LuOs2Si2 (lutetium osmium silicide) (space group No. 139) ((111) single crystal, in-plane transport perpendicular to [1-10], fully diffuse surface scattering (p = 0)) was studied in r2SCAN + a Boltzmann size-effect model (remark: not checked against measurements; its bulk resistivity comes from a calculation that missed its lab check), where its square-wire resistivity at 295 K (5 nm wide) equals 34.7 μΩ cm, its square-wire resistivity at 295 K (10 nm wide) equals 25.9 μΩ cm and its square-wire resistivity at 295 K (20 nm wide) equals 21.6 μΩ cm.
Within r2SCAN + a Boltzmann size-effect model, CrB-type CaSi (space group Cmcm) ((100) top surface, current in that plane and perpendicular to [001], single crystal with fully diffuse surfaces) (remark: not checked against measurements; its bulk resistivity comes from a calculation that missed its lab check) is found to have a square-wire resistivity at 295 K (5 nm wide) of 181 μΩ cm, a square-wire resistivity at 295 K (10 nm wide) of 123 μΩ cm and a square-wire resistivity at 295 K (20 nm wide) of 93.2 μΩ cm.